First-principles data

[r2SCAN+SOC] Sr2P7Br (P2_1/m): spin splitting of the valence band = 0.00 meV, coefficient α of the SOC-induced valence-band spin splitting = 0.00 eV Å, spin-splitting energy ΔE (CB) = 0.00 meV, k-linear conduction-band spin-splitting coefficient = 0.00 eV Å
[r2SCAN+SOC] SrPb2US6 (R3): spin splitting of the valence band = 34 meV, coefficient α of the SOC-induced valence-band spin splitting = 0.11 eV Å, spin-splitting energy ΔE (CB) = 74 meV
[r2SCAN+SOC] Cs2NaYI6 (Fm-3m): spin splitting of the valence band = 0.00 meV, coefficient α of the SOC-induced valence-band spin splitting = 0.00 eV Å, spin-orbit split-off energy of the conduction band = 0.062 eV, spin-splitting energy ΔE (CB) = 0.00 meV, k-linear conduction-band spin-splitting coefficient = 0.00 eV Å
[r2SCAN+SOC] C18H17BrO2S (P-1): spin splitting of the valence band = 0.00 meV, coefficient α of the SOC-induced valence-band spin splitting = 0.00 eV Å, spin-splitting energy ΔE (CB) = 0.00 meV, k-linear conduction-band spin-splitting coefficient = 0.00 eV Å
[r2SCAN+SOC] FrAcPo2 (R-3m): spin splitting of the valence band = 0.00 meV, coefficient α of the SOC-induced valence-band spin splitting = 0.00 eV Å, spin-splitting energy ΔE (CB) = 0.00 meV, k-linear conduction-band spin-splitting coefficient = 0.00 eV Å
[r2SCAN+SOC] C20H16Cl4 (P-1): spin splitting of the valence band = 0.00 meV, coefficient α of the SOC-induced valence-band spin splitting = 0.00 eV Å, spin-splitting energy ΔE (CB) = 0.00 meV, k-linear conduction-band spin-splitting coefficient = 0.00 eV Å
[r2SCAN+SOC] CsCl2 (I4/mmm): spin splitting of the valence band = 0.00 meV, coefficient α of the SOC-induced valence-band spin splitting = 0.00 eV Å, spin-splitting energy ΔE (CB) = 0.00 meV, k-linear conduction-band spin-splitting coefficient = 0.00 eV Å
[r2SCAN+SOC] C7H5MgNO5 (P2_1/c): spin splitting of the valence band = 0.00 meV, coefficient α of the SOC-induced valence-band spin splitting = 0.00 eV Å, spin-splitting energy ΔE (CB) = 0.00 meV, k-linear conduction-band spin-splitting coefficient = 0.00 eV Å
[r2SCAN+SOC] K(NH3)2I (C2/c): spin splitting of the valence band = 0.00 meV, coefficient α of the SOC-induced valence-band spin splitting = 0.00 eV Å, spin-splitting energy ΔE (CB) = 0.00 meV, k-linear conduction-band spin-splitting coefficient = 0.00 eV Å
[r2SCAN+SOC] C11H10N2O2 (P2_1): spin splitting of the valence band = 0.00 meV, spin-splitting energy ΔE (CB) = 0.00 meV
[r2SCAN+SOC] tetragonal BiOBr (P4/nmm): spin splitting of the valence band = 0.00 meV, coefficient α of the SOC-induced valence-band spin splitting = 0.00 eV Å, spin-splitting energy ΔE (CB) = 0.00 meV, k-linear conduction-band spin-splitting coefficient = 0.00 eV Å
[r2SCAN+SOC] K3TlCr2O8 (P-3m1): spin splitting of the valence band = 0.00 meV, coefficient α of the SOC-induced valence-band spin splitting = 0.00 eV Å, spin-splitting energy ΔE (CB) = 0.00 meV, k-linear conduction-band spin-splitting coefficient = 0.00 eV Å
[r2SCAN+SOC] Ba3ZnGe2O8 (P-3m1): spin splitting of the valence band = 0.00 meV, coefficient α of the SOC-induced valence-band spin splitting = 0.00 eV Å, spin-splitting energy ΔE (CB) = 0.00 meV, k-linear conduction-band spin-splitting coefficient = 0.00 eV Å
[r2SCAN+SOC] Li2CaSiS4 (I-42m): spin splitting of the valence band = 0.00 meV, spin-splitting energy ΔE (CB) = 0.00 meV
[r2SCAN+SOC] RbAlH2 (Pnma): spin splitting of the valence band = 0.00 meV, coefficient α of the SOC-induced valence-band spin splitting = 0.00 eV Å, spin-splitting energy ΔE (CB) = 0.00 meV, k-linear conduction-band spin-splitting coefficient = 0.00 eV Å
[r2SCAN+SOC] Sr8AuAs5 (I-4): spin splitting of the valence band = 60 meV, spin-splitting energy ΔE (CB) = 230 meV, k-linear conduction-band spin-splitting coefficient = 0.93 eV Å
[r2SCAN+SOC] K2(N3)Br (P4/mbm): spin splitting of the valence band = 0.00 meV, coefficient α of the SOC-induced valence-band spin splitting = 0.00 eV Å, spin-splitting energy ΔE (CB) = 0.00 meV, k-linear conduction-band spin-splitting coefficient = 0.00 eV Å
[r2SCAN+SOC] AgIO2F2 (Cmcm): spin splitting of the valence band = 0.00 meV, coefficient α of the SOC-induced valence-band spin splitting = 0.00 eV Å, spin-splitting energy ΔE (CB) = 0.00 meV, k-linear conduction-band spin-splitting coefficient = 0.00 eV Å
[r2SCAN+SOC] K4UO5 (P-1): spin splitting of the valence band = 0.00 meV, coefficient α of the SOC-induced valence-band spin splitting = 0.00 eV Å, spin-splitting energy ΔE (CB) = 0.00 meV, k-linear conduction-band spin-splitting coefficient = 0.00 eV Å
[r2SCAN+SOC] La2O2(O2) (C2/m): spin splitting of the valence band = 0.00 meV, coefficient α of the SOC-induced valence-band spin splitting = 0.00 eV Å, spin-splitting energy ΔE (CB) = 0.00 meV, k-linear conduction-band spin-splitting coefficient = 0.00 eV Å
[r2SCAN+SOC] In(IO3)3 (P6_3): spin splitting of the valence band = 2 meV, spin-splitting energy ΔE (CB) = 7 meV, k-linear conduction-band spin-splitting coefficient = 0.17 eV Å
[r2SCAN+SOC] PtP2O6F2 (P-3): spin splitting of the valence band = 0.00 meV, coefficient α of the SOC-induced valence-band spin splitting = 0.00 eV Å, spin-splitting energy ΔE (CB) = 0.00 meV, k-linear conduction-band spin-splitting coefficient = 0.00 eV Å
[r2SCAN+SOC] C8H10K4O13 (C2): spin splitting of the valence band = 0.00 meV, spin-splitting energy ΔE (CB) = 0.00 meV
[r2SCAN+SOC] Ta4Pt5Sn5 (I-4): spin splitting of the valence band = 21 meV, coefficient α of the SOC-induced valence-band spin splitting = 0.19 eV Å, spin-splitting energy ΔE (CB) = 43 meV, k-linear conduction-band spin-splitting coefficient = 0.41 eV Å